LDA (VWN) run on BaAuSn (P63/mmc) finished: average DOS within approximately ±0.2 eV of the Fermi level = 1.090 states/eV per atom
r2SCAN run on AgIn4AlSe8 (P-42m) finished: B0 = 30 GPa
HSE06 run on SnPt2SeS2 (C2/m) (remark: doubtful) finished: calculated bandgap energy = 0.46 eV
PBEsol run on Ta2WGe2 (P4/mbm), -3% biaxial strain parallel to (001) finished: calculated bandgap energy = 0.00 eV
PBEsol run on Ir5Ni (Amm2) finished: average DOS within approximately ±0.2 eV of the Fermi level = 1.339 states/eV per atom
r2SCANh run on Tl2Rb2TeSe (C2/c) finished: calculated minimum direct band gap = 1.360 eV
mBEEF run on MgZn8 (I4/mmm) finished: average DOS within approximately ±0.2 eV of the Fermi level = 0.288 states/eV per atom
mBJ run on Ag3InP2O8 (C2/m) finished: me* = 0.50 m0
rev-vdW-DF2 run on AsS3F (Pc) (remark: doubtful: it relaxed to a cell whose proportions differ from the given one's by over 8%) finished: calculated minimum direct band gap = 0.627 eV
LDA+SOC run on Pd7Ag (Fm-3m) finished: average DOS within approximately ±0.2 eV of the Fermi level = 1.588 states/eV per atom, GH = 60.55 GPa, aggregate Young's modulus Y (VRH) = 166.0 GPa, c11 = 259.7 GPa, c12 = 192.1 GPa, c44 = 89.42 GPa
EV93 run on LiLuNiSn (F-43m) (remark: doubtful) finished: average ε∞ = 23.13, polarization-averaged long-wavelength refractive index = 4.809
r2SCAN+rVV10 run on Fe4STe3 (P4mm) finished: lattice parameter a = 3.642 Å, c-axis length = 12.88 Å, calculated density = 6.205 g cm⁻³, avg. NN distance rNN = 2.494 Å
rMS-RPBEl run on HfFePd6 (P4/mmm), -0.8% biaxial strain parallel to (001) finished: net spin moment = 0.56 μ_B/atom
r2SCAN run on TiTaNiAl5 (P4/mmm) finished: c13 = 76.99 GPa, c33 = 233.9 GPa, c44 = 96.85 GPa, maximum site-projected spin moment = 0.581 μB, Poisson's ratio (Hill) = 0.242, polycrystalline longitudinal sound velocity = 6.514 km s⁻¹
PBEsol+SOC run on FeCoPt (P63/mmc), under 1.5 GPa pressure finished: average DOS within approximately ±0.2 eV of the Fermi level = 0.545 states/eV per atom, maximum site-projected spin moment = 2.755 μB, largest absolute orbital contribution to an atom's magnetic moment = 0.093 μB
HSE06 run on NpBi2 (Cmce) finished: average DOS within approximately ±0.4 eV of the Fermi level = 0.387 states/eV per atom, spin polarisation in the vicinity of the Fermi level = 15.94 %, maximum site-projected spin moment = 3.813 μB
SevenNet-0 (machine-learned potential) run on InGa3N2As2 (R3m) finished: enthalpy of formation = 0.04 eV per atom
HSE06 run on Nb3Mo13 (Amm2), -1.6% biaxial strain in the (001) plane finished: calculated bandgap energy = 0.00 eV
SCAN run on Ta3B4 (Immm), biaxially strained by +2.4% in the (001) plane, cell otherwise fixed finished: calculated bandgap energy = 0.00 eV
PBEsol run on U2Ni2In (P4/mbm) finished: average DOS within approximately ±0.2 eV of the Fermi level = 2.386 states/eV per atom, spin polarisation in the vicinity of the Fermi level = 69.43 %, maximum site-projected spin moment = 1.025 μB
PBE0@PBE run on hexagonal Ge2Bi2Te5 (P-3m1), -2.4% biaxial strain parallel to (0001) finished: calculated bandgap energy = 1.28 eV
r2SCAN run on Ba3MgTa2O9 (P-3m1), under 3 GPa pressure finished: calculated bandgap energy = 3.91 eV
OFR2 run on Bi2RuFeO6 (P4/mmm), under 10 GPa pressure finished: average DOS within approximately ±0.2 eV of the Fermi level = 0.402 states/eV per atom, spin polarisation in the vicinity of the Fermi level = -57.43 %, maximum site-projected spin moment = 3.413 μB
r2SCAN run on La3Ni2S6 (I4/mmm) finished: enthalpy of formation = -1.72 eV per atom